Compound  Space group  Case  Theory  Remark  Lowest optical phonon at the zone centre (negative if imaginary) [cm⁻¹]
tetragonal Cu3 Zn4  #139  -  r2SCAN  -  88.55
orthorhombic silicon diselenide  -  +3% biaxial strain in the (001) plane  LDA  -  38.04
monoclinic C8H6Se2  #14  at 1.5 GPa  r²SCAN+D3(BJ)  -  43.58
monoclinic C3H6NSb  #15  at 2 GPa  MACE-MPA-0+D3(BJ) (machine-learned potential)  doubtful: it relaxed to a cell whose proportions differ from the given one's by over 8%  33.37
tetragonal Ag4 Ga3 Sr2 Zn1  #115  -  PET-OMAD-S (machine-learned potential)  -  41.80
orthorhombic Cu5 Ga1  #65  -  PBEsol  -  138.6
tetragonal As1 Ba4 I1 Te2  #139  -  PBEsol  -  38.43
Ti6CoAu  I4/mmm  -  PBEsol  -  94.81